fluorinated monoclinic HfO2(-111) at a coverage of 18.3 F nm⁻², one impact of a neutral 50 eV Ar atom, incident along the normal, on a line that passes 1.88 Å from F 1.8 Å above the top and 1.18 Å from F 1.2 Å above the top, slab at 0 K by r2SCAN molecular dynamics (remark: not checked against measurements; one trajectory, not a mean) -> kinetic energy of the scattered Ar 2.43 eV, E_out/Ein for reflected Ar 4.9 %, kinetic energy of the F ejected from the front 2.27 eV, exit angle of the F ejected from the front (from the normal) 4 degrees, polar exit angle θf of scattered Ar, measured from the normal 37 °, lab-frame scattering angle of reflected Ar w.r.t. its incident direction 143 °
bare (100) face of Si with tilted dimers in p(2×2) periodicity, one impact of a neutral 75 eV Ar atom, along the surface normal, aimed 0.1 Å off the midpoint of the widest opening between the top atoms, line of flight 2.00 Å from Si 1.4 Å down and 0.10 Å from Si 2.7 Å down from the top, substrate at 0 K by r2SCAN molecular dynamics (remark: not checked against measurements; the slab is thin for this impact; one trajectory, not a mean) -> kinetic energy of the scattered Ar 0.89 eV, E_out/Ein for reflected Ar 1.2 %, kinetic energy of the Si ejected from the back 48.41 eV, exit angle of the Si ejected from the back (from the normal) 6 degrees, polar exit angle θf of scattered Ar, measured from the normal 7 °, lab-frame scattering angle of reflected Ar w.r.t. its incident direction 173 °